Calculated properties

formula & system & theory & bond length between Ce and the ligand's alcohol O [Å] & shortest Ce–O(carboxyl) bond length [Å] & longest Ce–O coordination bond length to a carboxyl donor atom [Å] & Ce–OH distance [Å] & minimum Ce–O(H2O) bond distance [Å] & longest Ce–water bond distance [Å] \\
\hline
[Ce(C6H5O7)(OH)(H2O)4] in aqueous solution & square antiprismatic, singlet, ligand bound by 1 alcohol O and 2 carboxyl O, protonated at carboxyl O; ligand, in any protonation state: citrate & B3LYP-D4/C-PCM with no outer waters & 2.184 & 2.349 & 2.397 & 2.126 & 2.570 & 2.601 \\